Calculated properties

Within r2SCAN meta-GGA, cubic YPt₅ (F4̄3m) is found to have a total magnetic moment per atom of 0.00 μ_B/atom.
Within r²SCAN+U, monoclinic NaCrW₂O₈ (P2/c) is found to have a largest atom-resolved magnetic moment of 2.41 μB, a magnetization of 0.00 T and an energy by which FM order is favored over the best competing order of -5 meV per magnetic atom.
Within r2SCAN meta-GGA, full-Heusler Fe₂VGa is found to have a ΔEf of -0.16 eV/atom.
Within DFT (PBE), rhombohedral CsPt₂S₃ (R3̄m) is found to have a ΔEf of -0.72 eV/atom.
rhombohedral Ti₇N₃ (R3̄m) was studied in r2SCAN meta-GGA, where its D_calc equals 4.86 g cm⁻³, its formation energy with respect to competing phases equals 47 meV per atom, its cohesive energy equals 5.98 eV/atom and its density of states at the Fermi energy equals 0.84 per eV per atom.
Within r²SCAN+U+rVV10, monoclinic CrVO₃(OH) (Pm) is found to have a calculated E_gap of 0.51 eV.
Within r²SCAN+U+rVV10, tetragonal Sr₂CoO₂Br₂ (I4/mmm) is found to have a D_calc of 5.22 g cm⁻³ and a formation energy with respect to competing phases of -32 meV per atom.
Hf5Nb2Te4 (I4mm) was studied in r²SCAN+rVV10, where its D_calc equals 10.05 g cm⁻³, its formation energy with respect to competing phases equals 26 meV per atom, its cohesive energy equals 5.79 eV/atom and its density of states at the Fermi energy equals 0.77 per eV per atom.
Within r²SCAN+rVV10, trigonal NbSiN₃ (P3m1) is found to have a ΔEf of -1.02 eV/atom.
As measured, CaLa2S4 (Th3P4 type, I-43d) has a band gap of 2.7 eV (powder). CaLa2S4 (I-42d) was studied in HSE06 hybrid DFT, where its calculated Eg^dir equals 3.10 eV.
Within r2SCAN meta-GGA, rhombohedral BaZn₆Al₂ (R3̄m) is found to have a cell volume per atom of 19.0 Å^3/atom.
Within r2SCAN meta-GGA, PdSnF6 (I4/m) is found to have a cell volume per atom of 16.4 Å^3/atom.
orthorhombic Cs₂BeSiO₄ (Cmc2₁) was studied in r²SCAN+rVV10, where its shear modulus equals 23 GPa and its Young's modulus equals 60 GPa.
Within HSE06 hybrid DFT, orthorhombic BaSrAuN (Cmcm) is found to have a calculated Eg^dir of 0.09 eV.
Within r2SCAN meta-GGA, rhombohedral InVF₃ (R3̄) is found to have a total magnetic moment per atom of 0.00 μ_B/atom.
triclinic Gd₃AuO₆ (P1̄) was studied in DFT (PBE), where its ΔEf equals -2.67 eV/atom.
Within r2SCAN meta-GGA, hexagonal Li₄YCl₅ (P6₃/mmc) is found to have a D_calc of 2.73 g cm⁻³, a formation energy with respect to competing phases of 66 meV per atom and a cohesive energy of 3.64 eV/atom.
TlCu2VS4 (P-42m) was studied in r2SCAN meta-GGA, where its total magnetic moment per atom equals 0.00 μ_B/atom.
elpasolite Cs2NaLaCl6 (Fm-3m) was studied in HSE06 hybrid DFT, where its calculated Eg^dir equals 6.52 eV.
Within PBEsol+DMFT at 600 K, paramagnetic, rhombohedral Na₂TcI₆ (R3̄) (double counting: following, kelvin: 600) is found to have a maximum persistent local magnetic moment along one axis in the paramagnetic state (DMFT) of 2.9 μB and a largest equal-time local moment along one axis in DMFT of 3.15 μB.
rhombohedral Zr₂CAs (R3̄m) was studied in r2SCAN meta-GGA, where its D_calc equals 6.76 g cm⁻³, its formation energy with respect to competing phases equals 61 meV per atom, its cohesive energy equals 6.57 eV/atom and its density of states at the Fermi energy equals 0.46 per eV per atom.
Within HSE06 hybrid DFT, cubic Pb₂GaSbO₆ (Fm3̄m) is found to have a calculated E_gap of 2.39 eV.
monoclinic CuMn₂Sn₂O₆(OH)₄ (P2₁/c) was studied in PBE0, where its largest atom-resolved magnetic moment equals 3.31 μB and its magnetization equals 0.00 T.
tetragonal ScCrH₄ (P4/mmm) was studied in r2SCAN meta-GGA, where its D_calc equals 3.59 g cm⁻³, its cohesive energy equals 3.17 eV/atom and its density of states at the Fermi energy equals 0.169 per eV per atom.
Within r²SCAN+D4, zincblende CdTe is found to have a total magnetic moment per atom of 0.00 μ_B/atom.
Within r²SCAN+rVV10, rhombohedral RbCeTe₂ (R3̄m) is found to have a bulk modulus B of 29 GPa.
Within r2SCAN meta-GGA, hexagonal CrBe₃ (P6₃/mmc) is found to have a D_calc of 3.60 g cm⁻³, a formation energy with respect to competing phases of 205 meV per atom, a cohesive energy of 3.72 eV/atom and a density of states at the Fermi energy of 0.17 per eV per atom.
Within derived from r²SCAN and from the RPA on formation and cohesion (on PBEsol's orbitals), rock-salt LaAs (Fm-3m) is found to have a RPA formation energy minus that of the density functional of 0.18 eV/atom.
K2NaCuF6 (Fm-3m) was studied in HSE06 hybrid DFT, where its calculated E_gap equals 4.17 eV.
Within r2SCAN meta-GGA, tetragonal Co₃Be₇Si₂ (I4/mmm) is found to have a ΔEf of -0.22 eV/atom.
hexagonal YPd₂Al₃ (P6/mmm) was studied in r2SCAN meta-GGA, where its calculated E_gap equals 0.00 eV.
TlLuTeSe (R3m) was studied in r²SCAN+rVV10, where its ΔEf equals -1.34 eV/atom.